DFT results

We ran G₀W₀@r2SCAN on monoclinic Hg(C₅H₃N₆)₂·2H₂O (P2₁/c, No. 14) and found that its calculated difference between the direct and fundamental G0W0 band gaps without excitonic effects is 0.10 eV.

When rhombohedral MgZnTi₂O₆ (R3, No. 146) is calculated with G₀W₀@r2SCAN, the calculated difference between the direct and fundamental G0W0 band gaps without excitonic effects is 0.05 eV.